Calculated properties

Crystal, Symmetry, Functional, Remark, Result
Nb2VZn, P4/mmm, r²SCAN, without LO-TO splitting, maximum zone-center phonon frequency (no LO-TO splitting) 264 1/cm
CsMgCuSe2, Cmme, mBJ, -, computed minimum direct energy gap 2.547 eV